Simulation summary

r2SCAN gives a Ga atom (with a share of the trapped electrons; neighbours O at 1.89, 1.96 and 1.96 Å; nearest metal Ga at 2.51 Å; 1.84 Å from the defect) at an O vacancy (charge 0; the missing O was bonded to 1 In and 2 Ga; nearest metals Ga at 1.6 Å, Ga at 1.8 Å, In at 2.3 Å, Zn at 2.9 Å and Zn at 3.0 Å) in a-InGaZnO4 (remark: not checked against measurements; a learned potential made the glass; with the core hole its sign may differ) an initial-state Ga 1s core-level binding energy shift relative to the Ga average in the defect-free film of 0.21 eV and an initial-state contribution to the Ga 1s binding energy shift, referenced to the same atom with no defect present of -0.01 eV.